Computed values

DFT-PBE gives titanium platinum nickel silicide (Ti2PtNiSi4) [Pm] a lattice constant a of 5.416 Å, a lattice constant b of 3.666 Å, a lattice constant c of 6.011 Å, a density of 6.426 g/cm³, a mean distance to the nearest neighbour of 2.412 Å and a β of the conventional cell of 90.56 °.